r2SCAN meta-GGA run on TiRhP (space group P31m), neutral titanium-on-rhodium antisite defect (TiRh), relative to the pure elements, supercell of 27 atoms finished: formation energy = 0.2 eV
r2SCAN meta-GGA run on MnPt4Pd3 (space group I4/mmm), neutral platinum-on-manganese antisite defect (PtMn), relative to the pure elements, supercell of 32 atoms finished: formation energy = 1.9 eV